Calculated properties

dielectric-dependent PBE0 predicts that amorphous Zr1O1.22N0.52 on SiGe (remark: a learned potential made the glass; this method failed its lab check) has a calculated insulator band gap of 3.942 eV. dielectric-dependent PBE0 gives amorphous Ba0.8Be0.2O1 on GaN (remark: a learned potential made the glass) a calculated insulator band gap of 4.006 eV. dielectric-dependent PBE0 predicts that amorphous Al2Ti2O7 on InAs (remark: a learned potential made the glass; this method failed its lab check) has a calculated insulator band gap of 5.569 eV. dielectric-dependent PBE0 gives amorphous Y0.8Al0.2O1.5 on Si3Ge (remark: a learned potential made the glass; this method failed its lab check) a calculated insulator band gap of 6.095 eV. dielectric-dependent PBE0 gives amorphous Sr0.8Y0.2O1.1 on GaN (remark: a learned potential made the glass) a calculated insulator band gap of 4.450 eV. dielectric-dependent PBE0 predicts that amorphous Lu0.7Si0.3O1.65 on GaN (remark: a learned potential made the glass) has a calculated insulator band gap of 6.590 eV. dielectric-dependent PBE0 predicts that amorphous Al0.9Hf0.1O1.13N0.28 on Si (remark: a learned potential made the glass; this method failed its lab check) has a calculated insulator band gap of 5.709 eV. dielectric-dependent PBE0 predicts that amorphous Zr0.6Al0.4O1.8 on 4H-SiC (remark: a learned potential made the glass) has a calculated insulator band gap of 6.079 eV.